DFT results

Compound	Symmetry	Case	Theory	Volume per atom [A^3/atom]
ordered MgS0.25Te0.75	Cm	(001)-plane biaxial strain: +1%	LDA	30.2
CaCuF6	R-3	(0001)-plane biaxial strain: +0.8%	PBEsol	13.3